rhombohedral BaNbAs₂ [R-3m, no. 166] by r²SCAN => calculated band gap 0.00 eV
InGa2TeSe2 [P3m1] by MVS => calculated band gap 1.38 eV
trigonal PbHgSe₂ [P3m1, no. 156] by PBE0 => calculated band gap 1.62 eV
rhombohedral Al₆N₅As [R3, no. 146], biaxial ε∥ = -1%, (0001) plane by DD-RSH-CAM => calculated band gap 3.64 eV
monoclinic C₃₁H₁₉N₃ [Cc, no. 9], -1.5% biaxial strain parallel to (001), zero out-of-plane strain by CAM-B3LYP => calculated band gap 5.95 eV
tetragonal MgY₂Ni₄Si₃ [P-4m2, no. 115], biaxial ε∥ = +1.5%, (110) plane by LDA => calculated band gap 0.00 eV
SnPtSSe3 [Cm] by HSE06+D3 => calculated band gap 1.33 eV
triclinic C₂₆H₁₈Se₂ [P-1, no. 2], at a pressure of 4 GPa by rVV10 => calculated band gap 1.62 eV